Simulation summary

PBE+U predicts that CdCo2B2O7 (R3c) has a formation energy from the elements of -1.89 eV atom⁻¹.

r²SCAN+D3(BJ) predicts that HfMoS4 (Cm) has a formation energy from the elements of -1.23 eV atom⁻¹.

PBEsol gives rock-salt NbC (Fm-3m) a formation energy from the elements of -0.64 eV atom⁻¹. When it is measured, the formation enthalpy is -140.7 kJ/mol (298 K).

SevenNet-l3i5 (machine-learned potential) predicts that Ca4CI4 (I4/mmm) has a formation energy from the elements of -1.02 eV atom⁻¹.

PBE gives AuCdSi8 (Cmmm) a formation energy from the elements of 0.26 eV atom⁻¹.

RPBE+D3 gives GaAlSb2 (Cm) (remark: doubtful: it includes the strain energy of another functional's geometry) a formation energy from the elements of -0.16 eV atom⁻¹.

r2SCAN predicts that LiAlTaP3 (Ama2) (remark: doubtful: it relaxed to a cell whose proportions differ from the given one's by over 8%) has a formation energy from the elements of -0.43 eV atom⁻¹.

PBE+U predicts that Ba3Sr2Mn5O15 (P-3m1) has a formation energy from the elements of -2.46 eV atom⁻¹.